r2SCAN gives an O atom (bonded to 2 In and 2 Ga; to 2 In and 1 Ga without the defect; 3.28 Å from the defect) at interstitial H (charge +1; as a hydroxyl; nearest metals Ga at 2.3 Å, Ga at 2.4 Å, Ga at 2.6 Å, Zn at 2.7 Å and In at 2.7 Å) in amorphous In-Ga-Zn oxide (In:Ga:Zn = 2:2:1) (remark: not checked against measurements; a learned potential made the glass; without the cell's charged background, about 0.2 eV higher per unit of positive charge; with the core hole its sign may differ) an initial-state O 1s binding energy relative to the average for oxygen in the defect-free film of 0.83 eV and a defect-induced initial-state shift in the O 1s binding energy of the same atom of 0.48 eV.